the reaction Mo(CH2CHCHCH2)3* → Mo(CH2CHCHCH2)2(CH2CHCCH2)* + H* on Mo(110) precovered with 9.1 CO per nm², 1.75 nm² cell
functional: optB88-vdW//rev-vdW-DF2
remark: the same calculation in rev-vdW-DF2 missed its lab check on clean surfaces' barriers; any barrier to entering the layer is left out
transition-state energy relative to the gas-phase reactant: 0.21 eV

Ir(CH2CHCH2)(CO)3* → Ir(CH2CHCH)(CO)3* + H* on Ir(211) precovered with 7.7 O/nm², 1.82 nm² cell
functional: optB88-vdW//rev-vdW-DF2
remark: the same calculation in rev-vdW-DF2 missed its lab check on clean surfaces' barriers; a lower path, on which other bonds change too, may exist; the path may rise further; only an estimate, as no saddle converged
transition-state energy relative to the gas-phase reactant: -1.24 eV

Ru(CO)4* → Ru(CO)3* + CO* on Ru(0001) with 7.9 CO/nm² preadsorbed, 1.02 nm² cell
functional: optB88-vdW//rev-vdW-DF2
remark: the same calculation in rev-vdW-DF2 missed its lab check on clean surfaces' barriers; only an estimate, as no saddle converged
transition-state energy relative to the gas-phase reactant: -2.95 eV

reaction HCOOH* → HCO* + OH* on Rh(111) precovered with 1.9 (MeCp) per nm², 1.57 nm² cell
functional: RPBE//rev-vdW-DF2
remark: any barrier to entering the layer is left out
transition-state energy relative to the gas-phase reactant: 0.75 eV